Crystal & System & Functional & Remark & Vertical CTL from q = -1 to q = -2 with respect to the GaN VBM [eV] & Energy gained by relaxing the defect in charge state -2 from the geometry of charge state -1 [eV] & Vertical CTL from q = -2 to q = -1 with respect to the GaN VBM [eV] & Energy gained by relaxing the defect in charge state -1 from the geometry of charge state -2 [eV] & Mass-weighted structural difference between the equilibrium geometries in charge states -1 and -2 [amu^½ Å] \\
\hline
near-interface O interstitial at SiO2 on GaN(1-100) & 0.7 Å into the amorphous SiO2 from interface 1, bonded to 2 Ga + 1 Si at charge +2, bonded to 1 Ga + 1 Si at charge -2 & HSE06 & one site in one model; a metastable level; this method missed its lab check & 4.20 & 1.14 & 2.05 & 1.01 & 2.7 \\